DFT results

Pt₆PdTa (#123) was studied in r2SCAN, where its formation energy equals -0.47 eV atom⁻¹.

BiRb₄H (#63) was studied in r²SCAN+rVV10, where its formation energy equals -0.40 eV atom⁻¹.

Within r2SCAN, AlCuPdZr (#186) is found to have a formation energy of -0.61 eV atom⁻¹.

CrScY₂S₆ (#14) was studied in r2SCAN, where its formation energy equals -2.00 eV atom⁻¹.

Within r²SCAN+rVV10, Ba₅OS₄ (#79) is found to have a formation energy of -2.46 eV atom⁻¹.

Within r²SCAN+rVV10, ZnNa₄P₂ (#166) is found to have a formation energy of -0.49 eV atom⁻¹.

PuCeCl₆ (#174) was studied in r²SCAN+U, where its formation energy equals -2.58 eV atom⁻¹.

Within r²SCAN+rVV10, Cu₂NaCs₃Cl₆ (#164) is found to have a formation energy of -1.66 eV atom⁻¹.

Pt₅Pd₅La₂ (#47) was studied in r2SCAN, where its formation energy equals -0.75 eV atom⁻¹.

Pd₁₂CoMg₃ (#123) was studied in r2SCAN, where its formation energy equals -0.34 eV atom⁻¹.

Ir₃Rh₂La₂B₄ (#69) was studied in r2SCAN, where its formation energy equals -0.78 eV atom⁻¹.

C₁₁H₁₈O₄ (#2) was studied in r²SCAN+rVV10, where its formation energy equals -0.36 eV atom⁻¹.

Within r²SCAN+rVV10, Bi₄GaIn₇ (#12) is found to have a formation energy of 0.08 eV atom⁻¹.

Within r2SCAN, Sc2HfRh5Si2 (P4/mbm) is found to have a formation energy of -1.07 eV atom⁻¹.

Within r2SCAN, Zn₃Sr₂F₁₀ (#12) is found to have a formation energy of -3.21 eV atom⁻¹.

BiPd₆Ba₂ (#12) was studied in r2SCAN, where its formation energy equals -0.48 eV atom⁻¹.

Ag₂PtSc (#139) was studied in r2SCAN, where its formation energy equals -0.57 eV atom⁻¹.

In₂Ti (#65) was studied in r2SCAN, where its formation energy equals -0.17 eV atom⁻¹.

Within r²SCAN+rVV10, C₈H₁₄N₄S (#2) is found to have a formation energy of -0.07 eV atom⁻¹.

Within r2SCAN, Ni₂ScLaSi₂ (#164) is found to have a formation energy of -0.84 eV atom⁻¹.

Cs2Th2SnTe6 (C2/m) was studied in r²SCAN+rVV10, where its formation energy equals -1.25 eV atom⁻¹.

KNa2POS3 (Cm) was studied in r2SCAN, where its formation energy equals -1.42 eV atom⁻¹.

Within r2SCAN, Cu₄O₉As₂ (#62) is found to have a formation energy of -1.02 eV atom⁻¹.

Within r2SCAN, SnPtEr (#189) is found to have a formation energy of -1.20 eV atom⁻¹.